DFT results

| Crystal | System | Method | Remark | Result |
|---|---|---|---|---|
| gaseous Sb(vinyl)⁻ | doublet, anion of: vinylantimony | ωB97X-D3(BJ) | - | zero-point energy EZP 1.096 eV; smallest harmonic wavenumber 251 1/cm; largest harmonic wavenumber 3172 1/cm |
| reaction SiH3OC(CH3)(CHC(CH3)(O))* → acac* + SiH3* on Sc/Si-terminated ScSi(010) (axes c < a < b) | acac: acetylacetonate | harmonic transition-state theory on RPBE//rev-vdW-DF2 | the program warned about an electronic state; it probably has a faster way to split | log10 of the site-normalized backward rate constant in s⁻¹ at unit coverages, 300 °C 3.2; log10 γ at 300 °C, γ = reaction probability per gas-surface collision 0.0 |
| baddeleyite-type hafnia | Ir_Hf, net spin 1 μB at charge -4 and 0 μB at charge -5, in a metastable form at charge -5 | HISS | one charge is never the lowest (negative U); an unsure charge correction | configuration coordinate displacement ΔQ for the -4/-5 transition 4.45 amu^½ Å; largest atom displacement on changing charge state, -4/-5 0.25 Å |
| 4H-silicon carbide | Fe_Si, 4H polytype, charge -1, spin 5/2, on the hexagonal site of Si, about C3v symmetry, nucleus: Si with 4 C at 1.85 to 1.90 Å, 3.08 Å from the atom with the most spin, mean of 3 alike | r2SCAN on HSE06 geometries | - | spin density integrated over the atom's Voronoi cell 0.022 electrons |
| amorphous InGaZnO4 with a low mass density of 5.53 g cm⁻³ | Zn atom (bonded to 3 O; 3.79 Å from the defect) at interstitial H (charge -1; as H on metal; nearest metals Ga at 1.6 Å, Zn at 1.7 Å, Ga at 3.1 Å, Ga at 3.1 Å and Ga at 3.1 Å) | HSE06 on r2SCAN geometries | such values missed their lab check; a learned potential made the glass; usually not the lowest form at this charge | zinc-67 quadrupolar coupling C_Q 50.8 MHz |
| gaseous Ni(EtCp)F | name: (ethylcyclopentadienyl)fluoronickel | PBE0-D3(BJ)//ωB97X-D3(BJ) | not checked against measurements; the double hybrid and the other functionals disagree | vertical electron affinity EA_v 0.85 eV; adiabatic electron affinity EA_ad 1.11 eV; anion vertical electron detachment energy (VEDE) 1.67 eV |
| the gas-phase reaction [YMe3]2 → 2 YMe3 | - | a collision-limit estimate on CCSD(T)//PBE0-D3(BJ) | not checked against measurements | log10 of the upper limit to the high-pressure-limit rate constant (s⁻¹) at 200 °C -6.4; log10 of the upper limit to the high-pressure-limit rate constant (s⁻¹) at 300 °C -1.9; log10 of the upper limit to the high-pressure-limit rate constant (s⁻¹) at 400 °C 1.2 |
| α-quartz SiO2(0001) with 9.7 OH per nm², all in geminal Si(OH)2 pairs | etch step (*O)SiF3 + H2O(g) → *OH + SiF3(OH)(g) (H2O breaking the last Si-O back bond; once the site has reacted with 1 HF), 1.44 nm² cell | rev-vdW-DF2//r2SCAN+rVV10 | r2SCAN+rVV10 missed its lab check on barriers | reaction barrier with respect to the adsorbed reactant 1.24 eV; ETS relative to the separated reactants 0.86 eV; Ea,rev (from the adsorbed products) 1.31 eV; highest overall barrier between any state and a later state, with the desorption step counted 1.24 eV |